Calculated properties

lithium bismuth tantalum oxide (Li$_{6}$BiTaO$_{8}$) (P2) by HSE06 → volume 9.8 Å³ per atom
scandium copper carbide (Sc$_{2}$CuC) (P4/nmm) by r2SCAN → volume 15.1 Å³ per atom
chromium selenide (Cr$_{11}$Se$_{18}$) (P2/m) by r2SCAN → volume 22.6 Å³ per atom
NiPd$_{4}$Pt$_{8}$Al intermetallic (Amm2) by r2SCAN → volume 14.8 Å³ per atom
copper gallium aluminum oxide (Cu$_{3}$GaAl$_{10}$O$_{18}$) (C2/m) by r2SCAN → volume 9.8 Å³ per atom
magnesium hafnium oxide (Mg$_{6}$HfO$_{8}$) (Fm$\bar{3}$m) by r2SCAN → volume 10.5 Å³ per atom
thallium tungsten oxide (Tl$_{4}$WO$_{5}$) (I4) by r2SCAN+U → volume 18.2 Å³ per atom
RbNaNi$_{2}$Rh$_{2}$AlSi$_{3}$ (P4mm) by r2SCAN+rVV10 → volume 18.1 Å³ per atom